one-shot HSE06 on r2SCAN+rVV10 orbitals and geometries gives a free-standing (011) film of 8 cation layers cut from antipolar orthorhombic (Pbca) ZrO2 (indexed on a 10.1 × 5.3 × 5.1 Å cell, with 6 H2O taken up on each face per 74 Å² cell) (remark: not checked against measurements; some molecules are loosely bound and turn easily; sensitive to the arrangement of H; the k-mesh can miss a band edge) an electron affinity averaged over both surfaces of 1.39 eV. one-shot HSE06 on r2SCAN+rVV10 orbitals and geometries predicts that a free-standing (-101) film of 8 cation layers cut from monoclinic (P21/c) Hf0.5Zr0.5O2 (Hf and Zr in alternate planes, with 5 H2O taken up on each face per 35 Å² cell) (remark: not checked against measurements; some molecules are loosely bound and turn easily; sensitive to the arrangement of H; the k-mesh can miss a band edge) has an electron affinity averaged over both surfaces of 1.19 eV.